Computed values

Formula, Space group, System, Theory, Remark, Formation energy [eV]
L12 In3Sc, -, "neutral indium vacancy defect (v_In), Sc-rich environment, 32 atoms per supercell", AM05, doubtful: it includes the strain energy of another functional's geometry, 0.2
orthorhombic NbTaAsP, "Imm2, No. 44", "neutral phosphorus vacancy defect (v_P), 36-atom supercell, referenced to the pure elements", PBEsol, -, 4.7
monoclinic Ge3Si4, "Cm, No. 8", "neutral silicon vacancy defect (v_Si) (site 6 of 8), Si-rich environment, 42 atoms per supercell", RPBE, doubtful: it includes the strain energy of another functional's geometry, 2.1
trigonal ordered WS1.5Se0.5, "P-3m1, No. 164", "neutral selenium vacancy defect (v_Se), 36-atom supercell, referenced to the pure elements", r²SCAN+D3(BJ), -, 2.8
SiSn, P1, "neutral H interstitial, 32-atom cell, Si-rich", LDA, -, 0.7
In2GaAl2As5, Cm, "neutral Ga-on-Al antisite (site 2 of 2), 30-atom cell, from the pure elements", PBEsol, doubtful, 0.3
GaTeCl, Pnnm, "neutral Te interstitial, 24-atom cell, from the pure elements", revPBE+D3(BJ), doubtful: it includes the strain energy of another functional's geometry, 1.8
rhombohedral ordered Sn0.75Si0.25O2, "R-3, No. 148", "neutral oxygen vacancy defect (v_O) (next to 3 Sn), 24-atom supercell, referenced to the pure elements", MACE-MPA-0+D3(BJ) (machine-learned potential), -, 3.5
Cd2HgS2Se, P3m1, "neutral Se-on-Hg antisite, under +1.6% of biaxial strain in the (0001) plane (on the ordered crystal's own axes), 24-atom cell, from the pure elements", PBE+D3, doubtful: it includes the strain energy of another functional's geometry, 1.5
CaFeP2O7, P-1, "neutral O interstitial, 44-atom cell, from the pure elements", r²SCAN, doubtful: it includes the strain energy of another functional's geometry, -0.8
ScTaC2, R-3m, "neutral Ta vacancy, 28-atom cell, from the pure elements", PET-OMat-S (machine-learned potential), -, 9.0
monoclinic BiSb3SeTe5, "Cm, No. 8", "neutral tellurium vacancy defect (v_Te) (site 3 of 5), 30-atom supercell, referenced to the pure elements", LDA, doubtful: it includes the strain energy of another functional's geometry, 1.4
Mo2SSe2Te, P3m1, "neutral Te-on-Se antisite (site 1 of 2), 24-atom cell, from the pure elements", MACE-MPA-0 (machine-learned potential), doubtful: it includes the strain energy of another functional's geometry, 0.7
monoclinic ZnBa2O3, "C2/c, No. 15", "neutral oxygen vacancy defect (v_O) (site 3 of 4), 24-atom supercell, referenced to the pure elements", PBE, doubtful: it includes the strain energy of another functional's geometry, 4.4
tetragonal Al5TaTi2, "P4/mmm, No. 123", "neutral antisite aluminum on the tantalum sublattice (Al_Ta), 32-atom supercell, referenced to the pure elements", PBEsol, -, -0.1
hexagonal La2O3, P-3m1, "neutral O vacancy (4-fold site), 30-atom cell, La-rich", SevenNet-0 (machine-learned potential), -, 0.3